Computed values

trigonal Na3InCl6 (P-31c) by vdW-DF2 -> theoretical max. energy gap near EF 3.742 eV, theoretical energy gap between occupied and unoccupied states 3.742 eV
monoclinic In2AlAs3 (P21), Fe_Al, 1 in 4 by HSE06 hybrid DFT -> theoretical max. energy gap near EF 0.863 eV, theoretical energy gap between occupied and unoccupied states 0.863 eV, total magnetization of the cell 5 μ_B, maximum site-projected spin moment 3.799 μ_B
tetragonal SrCo2Sb2 (I4/mmm) by HISS -> theoretical band gap 0.0 eV
IrO3 (R-3c), (11-20) surface, 12.0 Å film by HSE06 hybrid DFT -> E_vac − EF 7.0 eV
rhombohedral Au3Al2 (R-3m), Al_Au[0] (12-fold site), 35-atom cell by r2SCAN meta-GGA -> N(E) within ~0.4 eV of EF 0.317 states/eV per atom
perovskite YTiO3 (Pnma) by r2SCAN0 (remark: doubtful) -> theoretical max. energy gap near EF 3.369 eV; vs experiment: band gap 1.0 eV (orthorhombic perovskite, Mott gap)
cubic Mg3Ni2Ga (Fd-3m), Si_Ga, 1 in 4 by HSE06 hybrid DFT -> N(E) within ~0.4 eV of EF 0.333 states/eV per atom
hexagonal MgNi2In (P63/mmc), (10-10) facet, 3.7 Å film by PBEsol+DMFT -> maximum long-time d-shell magnetic moment in the paramagnetic phase 0.186 μ_B, largest instantaneous d-shell moment m_inst 0.936 μ_B, quasi-particle mass in units of the bare band mass 1.607
InAl3B2As6 (P1), Si substituting for B (site 1 of 2), 1 in 4 by r2SCAN+D3(BJ)-ATM -> substitution energy -0.8 eV
monoclinic MnPd10 (C2/m) by r2SCAN meta-GGA -> V/N 15 A^3/atom
orthorhombic RbK2I3 (Immm), (0 1 0) facet, 10.7 Å film by HSE06 hybrid DFT -> E_surf 0.1 J/m2
orthorhombic HfNb2IrO8 (Cmmm), (0 1 0) facet, 10.2 Å film by PBEsol+DMFT (remark: doubtful: the run may have ended in a false, metastable or unconverged electronic or spin state) -> quasi-particle mass in units of the bare band mass 1.001
Zn2C2P3N (Cc) by r2SCAN meta-GGA -> theoretical band gap 1.2 eV
trigonal La3ZnIn2 (P-3m1), (10-10) facet, 9.4 Å film by N12 -> N(E) within ~0.2 eV of EF 1.001 states/eV per atom
MoZr3O8 (C222) by DFT (PBEsol) -> N(E) within ~0.4 eV of EF 0.292 states/eV per atom, spin polarization P close to the Fermi level 91.64 %, maximum site-projected spin moment 1.562 μ_B
orthorhombic Cs2ZnSi (Cmcm) by MS0 -> theoretical max. energy gap near EF 0.844 eV, theoretical energy gap between occupied and unoccupied states 0.844 eV
rhombohedral TiSn2S6 (R-3), ultrathin sheet, 2 layers by rev-vdW-DF2 (remark: doubtful: the cells may differ in a second way, such as a distortion that only some of them made, so their differences needn't come from the stated change) -> E_vac − E_CBM 6.4 eV
tetragonal Cd4MnSe4Te (I-4), Te_Se[0], 30-atom cell, from the pure elements by vdW-DF2 (remark: doubtful: it includes the strain energy of another functional's geometry) -> E_form 0.8 eV
tetragonal ScAu4 (I4/m) by r2SCAN meta-GGA -> N(E) within ~0.4 eV of EF 0.263 states/eV per atom, Voigt–Reuss–Hill shear modulus 44.96 GPa, polycrystalline Young's modulus (Hill) 122.1 GPa, elastic stiffness coefficient c11 183.8 GPa, elastic stiffness coefficient c12 119.9 GPa, elastic stiffness coefficient c13 125.1 GPa
tetragonal Sr2AlO4 (I4/mmm), (0 0 1) facet, 18.7 Å film by HISS -> N(E) within ~0.2 eV of EF 0.745 states/eV per atom
monoclinic Hf3TiS4Se4 (Pm), ultrathin sheet, 1 layer by r2SCAN+rVV10 (remark: doubtful: it includes the strain energy of another functional's geometry) -> ΔHf -1.6 eV/atom
orthorhombic Ta4NbAu (Amm2) by MS-PBEl -> N(E) within ~0.4 eV of EF 0.874 states/eV per atom
layered perovskite Sr2TiO4, Sc_Sr, 1 in 10 by r2SCAN meta-GGA -> lattice parameter a 3.884 Å, c-axis length 12.53 Å, avg. dopant–NN distance (9 neighbors) 2.568 Å, relative variation of the volume per atom -0.666 %
orthorhombic TaTi2Cr3P3 (Amm2) by PET-OMat-S (machine-learned potential) -> polycrystalline transverse sound velocity 4.264 km/s, θD^el 599.5 K
tetragonal Ru3Pt2CuAl2 (P4/mmm) by DFT (PBEsol) -> V/N 14 A^3/atom
orthorhombic InAl4P2As3 (Imm2) by HSE06 hybrid DFT -> lattice parameter a 4.016 Å, cell parameter along the b axis 4.016 Å, c-axis length 28.41 Å, density ρ 3.694 g/cc, average nearest-neighbor distance 2.441 Å, minimum interatomic distance 2.401 Å
naquite (FeSi), P_Si, 1 in 16 by DFT (PBEsol) -> theoretical energy gap between occupied and unoccupied states 0.000 eV
trigonal AgAlS2 (P3m1), Hg_Ag, 1 in 9 by HSE06 hybrid DFT -> theoretical max. energy gap near EF 1.363 eV, theoretical energy gap between occupied and unoccupied states 0.000 eV; vs experiment: undoped AgAlS2 (chalcopyrite, I-42d): band gap 3.13 eV
tetragonal MgYSn2 (P4/mmm), Mg_Sn[0], 32-atom cell by r2SCAN+SOC -> N(E) within ~0.4 eV of EF 0.445 states/eV per atom
pyrochlore Gd2Sn2O7, Si_O (next to 4 Gd), 1 in 28 by SevenNet-0 (machine-learned potential) -> substitution energy 11.7 eV
tetragonal Pt2CuAl (I4/mmm), (1 0 0) facet, 4.0 Å film by DFT (PBEsol) -> E_surf 2.1 J/m2
tetragonal ScPd2Cu (P4/mmm), Co_Cu, 1 in 8 by r2SCAN meta-GGA -> substitution energy 0.4 eV